r2SCAN+rVV10 run on Nb6NiPt (space group Pm-3) finished: DOS near EF (about ±0.2 eV) = 1.092 states/eV per atom